DFT results

PdPtGeSi (space group P21), 2 + 2 superlattice / GGA-PBE / mean Pd–neighbor distance (10 nearest neighbors): 2.732 Å / mean Pt–neighbor distance (10 nearest neighbors): 2.733 Å
PdPtSi2 (space group P21/m), 1 + 1 superlattice / GGA-PBEsol / mean Pd–neighbor distance (10 nearest neighbors): 2.655 Å / mean Pt–neighbor distance (10 nearest neighbors): 2.656 Å
NiPd2TiSi4 (space group Pm, No. 6) / GGA-PBE / mean Pd–neighbor distance (10 nearest neighbors): 2.706 Å